When a Ga atom (bonded to 5 O; 3.91 Å from the defect) at an O vacancy (charge 0; the missing O was bonded to 2 Ga; nearest metals Ga at 1.3 Å, Ga at 1.6 Å, Ga at 3.0 Å, Ga at 3.5 Å and Ga at 3.7 Å) in Ga2O3 in the amorphous phase is calculated with LAK on r2SCAN geometries (remark: such values missed their lab check; a learned potential made the glass; includes a lasting rearrangement of the glass), the nuclear quadrupole coupling constant C_Q of ⁷¹Ga is 14.6 MHz.

We ran LAK on r2SCAN geometries on a Ga atom (bonded to 4 O; 3.68 Å from the defect) at an O vacancy holding one H (charge +1; as H on metal; the missing O was bonded to 1 Ga and 3 Zn; nearest metals Ga at 1.8 Å, Zn at 2.1 Å, Zn at 2.3 Å, Zn at 2.8 Å and Zn at 2.9 Å) in amorphous InGaZnO4 generated with a cooling rate of 270 K/ps (remark: such values missed their lab check; a learned potential made the glass) and found that its nuclear quadrupole coupling constant C_Q of ⁷¹Ga is -13.9 MHz.